{"compound": "alpha-quartz SiO2", "space_group": "P3221", "system": "B on Si's site next to Mg on Si's site, charge -2, spin 1/2, about C1 symmetry, nucleus: B with 4 O at 1.44 to 1.47 Å, part of the defect, 1.47 Å from the atom with the most spin", "method": "PBEsol on HSE06 geometries", "isotropic hyperfine parameter a for ¹¹B [MHz]": -17.8, "dipolar hyperfine coupling T of ¹¹B (A∥ = a_iso + 2T) [MHz]": 3.17, "¹¹B quadrupolar coupling constant CQ [MHz]": -0.36, "net unpaired spin inside the atomic Voronoi polyhedron [electrons]": -0.010}
{"compound": "heavily Sn-doped Si3Ge (P-4m2) with 2.08% substitution on the Si sublattice (7.5×10²⁰ cm⁻³)", "system": "ordered alloy, periodic array of neutral dopants, site beside 2 Si and 2 Ge, at the undoped r2SCAN lattice, site symmetry mm2, no spin-orbit coupling", "method": "TASK on r2SCAN geometries", "remark": "not checked against measurements; another form is close in energy, and other methods may prefer it", "number of free carriers per dopant atom in the host bands": 0.00}
{"compound": "cubic Mo", "space_group": "Im-3m, #229", "system": "isolated 0.91 nm thick (111) slab, 10 ML, T = 300 K, I ∥ [1-21]", "method": "PBEsol + non-self-consistent spin-orbit coupling on rescaled r2SCAN geometries", "remark": "not checked against measurements", "ballistic-limit G/W [G₀/nm]": 6.88, "ballistic Landauer conductance per cross-sectional area G/A [×10¹⁵ S/m²]": 0.590, "ballistic G/A as a fraction of the bulk value": 0.466, "conductivity relative to bulk at the same constant relaxation time": 0.174}
{"compound": "wurtzite Al0.67Sc0.33N with Gd on 2.08% of the cation sites", "system": "stress-free, one quasi-random Al31Sc16GdN48 cell", "method": "DFT (PBEsol)", "clamped static relative permittivity perpendicular to the c axis": 10.18, "static dielectric constant along c at fixed strain": 14.15}